Calculated properties

* dissociative electron attachment to gas-phase MgI(OH) forming OH⁻ and MgI: r2SCAN-D4//ωB97X-D3(BJ) (remark: not checked against measurements) thermochemical threshold E_th(0 K) 2.81 eV
* gas-phase ion-pair formation e⁻ + Rh(MeCp)(CO) → Rh(MeCp)⁻ + CO⁺ + e⁻: PBE0-D3(BJ)//ωB97X-D3(BJ) (remark: not checked against measurements; a ground state's spin is unsure) thermochemical threshold E_th(0 K) 15.47 eV
* gas-phase dissociative electron attachment e⁻ + GeH2(OMe)2 → GeH(OMe)2 + H⁻: CCSD(T)//ωB97X-D3(BJ) (remark: not checked against measurements) thermochemical threshold E_th(0 K) 2.87 eV
* gas-phase dissociative electron attachment e⁻ + ReO(OMe) → ReO + OCH3⁻: r2SCAN-D4//ωB97X-D3(BJ) (remark: not checked against measurements; a ground state's spin is unsure; lacks the spin-orbit correction) thermochemical threshold E_th(0 K) 3.31 eV
* PH⁻ formation from gaseous PH(SiH₃) by electron-induced dipolar dissociation with loss of SiH₃⁺: ωB97M-V//ωB97X-D3(BJ) (remark: not checked against measurements) thermochemical threshold E_th(0 K) 9.84 eV
* the gas-phase dissociative electron attachment e⁻ + WHCl3 → WHCl2⁻ + Cl: PBE0-D3(BJ)//ωB97X-D3(BJ) (remark: not checked against measurements) thermochemical threshold E_th(0 K) 2.51 eV
* reaction SbHCl(g) + e⁻ → SbCl⁺(g) + H(g) + 2e⁻: ωB97M-V//ωB97X-D3(BJ) (remark: not checked against measurements) thermochemical threshold E_th(0 K) 10.87 eV
* gas-phase electron-impact dissociative ionization GaClBr + e⁻ → Br⁺ + GaCl + 2e⁻: PBE0-D3(BJ)//ωB97X-D3(BJ) (remark: not checked against measurements) thermochemical threshold E_th(0 K) 13.36 eV